First-principles data

| formula | space group | case | method | remark | substitutional energy [eV] |
|---|---|---|---|---|---|
| Hf2Nb2CN3 | P4/mmm | Ti substituting for Hf (next to 6 N), 1 in 8 | HSE06 | - | 0.09 |
| Zr2InGa2 | P4/mbm, no. 127 | Pb_Ga, sublattice concentration 1/12 | LDA | doubtful: it includes the strain energy of another functional's geometry | 2.00 |
| AgHS | C2/m, no. 12 | Se_S, sublattice concentration 1/16 | PBEsol | - | 0.29 |
| MgCd2Zn3S6 | P3m1 | As substituting for S (site 3 of 6), 1 in 24 | PBEsol | doubtful | 2.35 |
| wolframite-type indium vanadate | P2/c, no. 13 | P_In, sublattice concentration 1/4 | r²SCAN | - | -0.87 |
| Y3Zn4Al7 | C2/m, no. 12 | Ga_Zn (9-fold site), sublattice concentration 1/12 | r²SCAN | - | -0.14 |
| Rh6BSn4 | P6_3/mmc, no. 194 | Ga_B, sublattice concentration 1/4 | PBEsol | - | 2.00 |
| YGaAl2 | P4/mmm, no. 123 | Si_Al, sublattice concentration 1/16 | r²SCAN | - | 0.37 |
| La6Ru2Zn | C2/m | Al substituting for Zn, 1 in 4 | PBEsol | - | -0.07 |
| Zr2TiVN4 | R3m, no. 160 | Cr_V, sublattice concentration 1/4 | PBEsol | doubtful: the cells may differ in a second way, such as a distortion that only some of them made, so their differences needn't come from the stated change | 1.28 |
| CrCoGe | P6_3/mmc, no. 194 | Al_Ge, sublattice concentration 1/12 | r2SCAN+rVV10 | - | 0.05 |
| hexagonal zirconium monoxide | - | Rh_Zr (6-fold site), sublattice concentration 1/18 | PET-MAD-S 1.6 (machine-learned potential) | - | 4.49 |
| Pd2Sn4Sb | R-3m, no. 166 | Ag_Pd, sublattice concentration 1/8 | LDA | doubtful: it includes the strain energy of another functional's geometry | 1.28 |
| antiperovskite Ni3ZnC | - | B_C, sublattice concentration 1/8 | r²SCAN | - | -0.24 |
| AuAg2In | I4/mmm, no. 139 | Mg_Ag, sublattice concentration 1/18 | HSE06 | doubtful | -0.59 |
| CdInSbSe | R3m | Al substituting for Cd, 1 in 7 | mBEEF | doubtful: it includes the strain energy of another functional's geometry | 0.47 |